Computed values

crystal & space group & case & theory & result \\
\hline
VSn$_3$S$_4$Te$_4$ & C2 & - & r2SCAN & mean density of states in a window of roughly ±0.4 eV centred on E$_F$ 0.413 states/eV per atom; spin polarization ratio near the Fermi energy 23.93 %; maximum local spin moment 1.395 μB \\
Pd$_3$Te$_8$ & R-3 & +1.6% strain applied along the [0001] axis & mTASK & mean density of states in a window of roughly ±0.4 eV centred on E$_F$ 0.468 states/eV per atom \\
NiVO$_4$ & C2/m & +3% strain applied along the [010] axis & r2SCAN+rVV10 & mean density of states in a window of roughly ±0.4 eV centred on E$_F$ 0.194 states/eV per atom; spin polarization ratio near the Fermi energy 95.42 %; maximum local spin moment 0.933 μB \\
CaPt3CuB & P6/mmm & on the lattice of CaNi3CuB & PBEsol & mean density of states in a window of roughly ±0.4 eV centred on E$_F$ 0.238 states/eV per atom \\
Ag3BiSe4 & Amm2 & - & PBEsol & mean density of states in a window of roughly ±0.4 eV centred on E$_F$ 0.528 states/eV per atom; total energy with respect to the I-42m-ordered phase -1.277 meV per atom \\
MgAg$_2$TeSe$_4$ & Imma & +1% biaxial strain parallel to (010), zero out-of-plane strain & HSE06 & mean density of states in a window of roughly ±0.4 eV centred on E$_F$ 0.141 states/eV per atom \\
SnSi$_4$C & P3m1 & -2% (0001) biaxial strain & v2-sregTM & mean density of states in a window of roughly ±0.4 eV centred on E$_F$ 0.236 states/eV per atom \\
VWSe$_3$Te & C2/m & - & SOGGA & mean density of states in a window of roughly ±0.4 eV centred on E$_F$ 0.499 states/eV per atom \\